Calculated properties

* Cu3HgMnSbO6 (P1), start: r²SCAN+U: G₀W₀@r2SCAN+U conduction band edge spin splitting (G0W0 on r2SCAN+U) 0.00 eV, quasiparticle spin splitting of the VB edge in r²SCAN+U-based G_0W_0 0.00 eV